Calculated properties

[SevenNet-0 (machine-learned potential)] orthorhombic ordered LaZn₂In₀.₅Ga₀.₅ in No. 25: energy relative to the composition-weighted average of LaZn₂In and LaZn₂Ga in their Pmma forms = 5.120 meV per atom